Computed values

DFT (r2SCAN) gives I migration by the interstitial mechanism in Al3Sc (Pm-3m) (at rest I takes a site of Al and pushes that atom out, at the highest saddle for diffusion in three dimensions, I next to 6 Al and 2 Sc, host Al displaced off the lattice sites) a Bader charge on I of -1.57 e and a Bader atomic volume of iodine of 29.4 Å3.
r²SCAN on r²SCAN+rVV10 geometries predicts that an I atom (in I3Si; bonded to Si) of reacted SiI4 (split into I3Si (on Al and O) and I (on Al)) on clean α-Al<sub>2</sub>O<sub>3</sub>(0001) (coverage 0.73 per nm²) (remark: other products may be lower) has an initial-state Bader charge of I (no core hole) of -0.50 e, a final-state Bader charge of I, including the core-hole charge of 0.14 e and a change in adsorbate Bader electron population from the ground state to the core-hole state (overestimates electron transfer) of 0.16.
r²SCAN on r²SCAN+rVV10 geometries predicts that an I atom (bonded to Hf; accepting an H bond from O; one of 3 alike) of intact adsorbed HfI4 on amorphous HfO2 with 6.7 OH per nm² (coverage 0.84 per nm²) (remark: one small patch, and a learned potential made the glass) has an initial-state Bader charge of I (no core hole) of -0.61 e, a final-state Bader charge of I, including the core-hole charge of 0.08 e, a change in adsorbate Bader electron population from the ground state to the core-hole state (overestimates electron transfer) of 0.15 and a full span of initial-state I 3d5/2 XPS shifts within the set of like atoms (highest − lowest) of 0.26 eV.
r²SCAN on r²SCAN+rVV10 geometries gives an I atom (in H2HfI2N; bonded to Hf; one of 2 alike) of the adsorbed product of the step O-HfI3* + NH3 → O-HfI2(NH2)* + HI (earlier: HfI4 binds at O-H and loses I as HI) on hydroxylated α-cristobalite SiO<sub>2</sub>(101) (single silanols, 4.9 OH/nm²) (coverage 0.61 per nm²) (remark: the product may have lower forms) an initial-state Bader charge of I (no core hole) of -0.54 e, a final-state Bader charge of I, including the core-hole charge of 0.16 e, a change in adsorbate Bader electron population from the ground state to the core-hole state (overestimates electron transfer) of 0.13 and a full span of initial-state I 3d5/2 XPS shifts within the set of like atoms (highest − lowest) of 0.25 eV.
r²SCAN on r²SCAN+rVV10 geometries gives an I atom (bonded to C, and to 3 Mo of the surface) of intact adsorbed EtI on bare Mo(110) (coverage 0.89 per nm²) (remark: at best metastable, as a reacted form is lower) an initial-state Bader charge of I (no core hole) of -0.14 e, a final-state Bader charge of I, including the core-hole charge of 0.05 e and a change in adsorbate Bader electron population from the ground state to the core-hole state (overestimates electron transfer) of 0.82.
DFT (r2SCAN) gives iodine replacing selenium at the intrinsic stacking fault on the (111) plane in cubic zinc monoselenide (F-43m) (charge +1) a QTAIM charge of I in the site adjacent to the fault plane of -0.45 e, a d<sub>min</sub>(I–X) at the site nearest the fault plane, X = any neighboring atom of 2.79 Å, a Bader charge of I far from the fault of -0.44 e and a shortest interatomic distance to I at a site far from the fault of 2.785 Å.